When Cd2Hg2SSe2Te (space group Amm2) is calculated with DFT (r2SCAN), the frequency of the lowest Γ-point optical mode (negative values denote imaginary frequencies) is 15.89 1/cm. When La2Rh3Ni (space group R-3m, No. 166) is calculated with hybrid DFT (HSE06), the frequency of the lowest Γ-point optical mode (negative values denote imaginary frequencies) is 80.53 1/cm. We ran DFT (PBEsol) on Cs2MgTiTe4 (space group I-42m, No. 121) and found that its frequency of the lowest Γ-point optical mode (negative values denote imaginary frequencies) is 40.80 1/cm, its one-third of the trace of the high-frequency dielectric tensor is 6.405 and its static refractive index n(0) averaged over directions is 2.531. When Hf5Pt3 (space group P-4m2) is calculated with DFT (PBEsol), the frequency of the lowest Γ-point optical mode (negative values denote imaginary frequencies) is 66.55 1/cm. We ran DFT (r2SCAN) on SnSiGe2 (space group P3m1, No. 156) and found that its frequency of the lowest Γ-point optical mode (negative values denote imaginary frequencies) is 36.12 1/cm. We ran SevenNet-0 (machine-learned potential) on HfTiWPd (space group P4mm, No. 99) and found that its frequency of the lowest Γ-point optical mode (negative values denote imaginary frequencies) is 70.85 1/cm. When HfZr3P2 (space group I4mm, No. 107) is calculated with DFT (PBEsol), the frequency of the lowest Γ-point optical mode (negative values denote imaginary frequencies) is 99.76 1/cm. We ran HISS on MgTi2Ir3 (space group P4/mmm) and found that its frequency of the lowest Γ-point optical mode (negative values denote imaginary frequencies) is 57.41 1/cm. We ran GAM on In2Al2NSb3 (space group P-4m2) and found that its frequency of the lowest Γ-point optical mode (negative values denote imaginary frequencies) is 40.55 1/cm. When Cd2STe (space group Pmn21) (at 1.5 GPa) is calculated with PET-OMAD-S (machine-learned potential), the frequency of the lowest Γ-point optical mode (negative values denote imaginary frequencies) is 26.99 1/cm. We ran DFT (PBEsol) on AuZnGa (space group P-62m, No. 189) and found that its frequency of the lowest Γ-point optical mode (negative values denote imaginary frequencies) is 28.17 1/cm. We ran SevenNet-0 (machine-learned potential) on RhNiAg4 (space group Pmmm, No. 47) and found that its frequency of the lowest Γ-point optical mode (negative values denote imaginary frequencies) is 33.35 1/cm. When LaInSe2 (space group R3m, No. 160) is calculated with DFT (r2SCAN), the frequency of the lowest Γ-point optical mode (negative values denote imaginary frequencies) is 37.43 1/cm. We ran DFT (PBEsol) on Lu2PdAg (space group P4/mmm) and found that its frequency of the lowest Γ-point optical mode (negative values denote imaginary frequencies) is 69.93 1/cm. When Zr2TiAu (space group P4/mmm) (-1.6% biaxial strain in the (100) plane) is calculated with PET-OMat-S (machine-learned potential), the frequency of the lowest Γ-point optical mode (negative values denote imaginary frequencies) is 88.48 1/cm. We ran HSEsol on HfRuCoAl (space group F-43m, No. 216) and found that its frequency of the lowest Γ-point optical mode (negative values denote imaginary frequencies) is 211.9 1/cm. When Mg3HgSe4 (space group P-43m, No. 215) (+1.6% equibiaxial strain in (111)) is calculated with DFT (r2SCAN), the frequency of the lowest Γ-point optical mode (negative values denote imaginary frequencies) is 42.43 1/cm, the direction-averaged lattice contribution to the thermal conductivity at 300 K is 3.508 W/mK, the lattice thermal conductivity perpendicular to the c axis at 300 K is 3.511 W/mK, the lattice thermal conductivity parallel to c (300 K) is 3.502 W/mK and the orientation-averaged phonon thermal conductivity at 300 K for isotopically pure material is 3.605 W/mK. We ran PET-MAD-S 1.6 (machine-learned potential) on In4Al2NSbAs4 (space group Pm, No. 6) (+1% uniaxial strain parallel to [100]) and found that its frequency of the lowest Γ-point optical mode (negative values denote imaginary frequencies) is 33.31 1/cm. When Sn3SiGe4 (space group Amm2, No. 38) is calculated with rev-vdW-DF2, the frequency of the lowest Γ-point optical mode (negative values denote imaginary frequencies) is 38.35 1/cm. We ran MACE-MPA-0 (machine-learned potential) on CoPtCu10 (space group C2/m, No. 12) (at 3 GPa) and found that its frequency of the lowest Γ-point optical mode (negative values denote imaginary frequencies) is 85.59 1/cm. When PdAlO2 (space group R-3m, No. 166) is calculated with DFT (PBEsol), the frequency of the lowest Γ-point optical mode (negative values denote imaginary frequencies) is 174.4 1/cm, the phonon-limited basal-plane resistivity at 300 K is 2.335 uOhm cm, the phonon-limited electrical resistivity ρ_c at 300 K is 51.73 uOhm cm, the λ_ep is 0.058 and the mean free path of electrons at 300 K is 68.22 nm. We ran hybrid DFT (HSE06) on Cd3SnSe4 (space group I-42m, No. 121) (under uniaxial strain of +2% in the [100] direction, other dimensions fixed) and found that its frequency of the lowest Γ-point optical mode (negative values denote imaginary frequencies) is 42.41 1/cm. We ran DFT (r2SCAN) on WFe (space group Cmmm, No. 65) and found that its frequency of the lowest Γ-point optical mode (negative values denote imaginary frequencies) is 73.11 1/cm. We ran hybrid DFT (HSE06) on NbMoPd (space group P4/nmm, No. 129) (-1% equibiaxial strain in (001)) and found that its frequency of the lowest Γ-point optical mode (negative values denote imaginary frequencies) is 107.5 1/cm.